First-principles data

Formula & Space group & Case & Functional & Remark & Result \\
\hline
bare hex-La$_{2}$O$_{3}$(0001) & - & ordered monolayer of the amine C6H7N (R-NH2 → RNH2*, R = phenyl), packing density 3.74 molecules/nm², 2 per supercell & rev-vdW-DF2 & this kind of calculation missed its lab check; such tilts were far too large & average tail tilt angle from the surface normal 50 degrees \\
Ge(100)-2×1 with the dangling bond of every dimer atom saturated by one H & - & etch step (*Ge)GeBr3 → *GeBr + GeBr2(g) (GeBr2 leaving; once the site has reacted with 2 HBr), simulation cell of 1.28 nm² & HSE06-D3(BJ)//r2SCAN+rVV10 with a ωB97M-V cluster correction & r2SCAN+rVV10 missed its lab check on desorption; may include the relief of strain in an etched pit & ΔE$_{rxn}$ (to separated products) 1.08 eV \\
rutile SnO2 & P42/mnm & N on O's site, charge -1, C2v symmetry & DFT (r2SCAN) & - & mean N–Sn distance (defect N to 3 Sn neighbours) 2.009 angstrom; total spin magnetic moment 0 μ_B \\
InAs & F$\bar{4}$3m, no. 216 & (110) biaxial tension, equal in-plane strains, zero out-of-plane normal stress & HSE06 on r2SCAN geometries & on a coarse k-mesh that may miss the band edges & band-gap energy at the highest point of the r2SCAN stress–strain curve 0.00 eV \\
the gas-phase dissociation Nb(NtBu)(OH) → Nb(NtBu) + OH & - & - & CCSD(T)//ωB97X-D3(BJ) & not checked against measurements; a ground state's spin is unsure & bond cleavage energy at 0 K 4.89 eV \\
Nb & Im-3m & Fe on Nb's site & DFT-PBEsol & this method makes the host too soft in shear; this method missed its lab check & formation energy sensitivity to equibiaxial tensile strain in the (110) plane, ∂E$_{form}$/∂ε 45 meV/%; dE_f/dε (uniaxial stress ∥ [100], tensile ε > 0) 28 meV/% \\
H$_{3}$O⁺-mediated Si–Ge bond hydrolysis in SiH$_{2}$(OH)–GeH$_{3}$ (SiGe cluster model) in aqueous solution & - & direct mechanism with no adduct intermediate, 3 additional explicit waters, etchant concentration 1 mol/L & DLPNO-CCSD(T)/CBS//B3LYP-D4 plus ωB97M-V/SMD solvation & this method missed its lab check; probably too high, as the hydronium must stay beside the bond & complexation free energy at 25 °C (reactant complex minus separated reactants) 31.9 kJ mol⁻¹; TS1 Gibbs energy at 25 °C referenced to the separated reactants (silicon–oxygen bond formation, silicon–germanium bond cleavage and hydrogen transfer) 140.4 kJ mol⁻¹; ΔG(separated reactants → intermediate) at 25 °C, with the bond cleaved and a new substituent on the central atom 122.8 kJ mol⁻¹; Gibbs energy ΔG of the post-reactive complex relative to the reactants at infinite separation (25 °C) -43.7 kJ mol⁻¹ \\
attack of aqueous F⁻ that breaks the Si–Si bond of the SiGe cluster model Si(OH)$_{3}$-Si(GeH$_{3}$)$_{3}$ & - & associative attack at 1 molar etchant, with 3 more water molecules included explicitly & LC-ωPBE-D3(BJ)/SMD//B3LYP-D4 & this method missed its lab check & Gibbs energy ΔG of the post-reactive complex relative to the reactants at infinite separation (25 °C) -55.2 kJ mol⁻¹ \\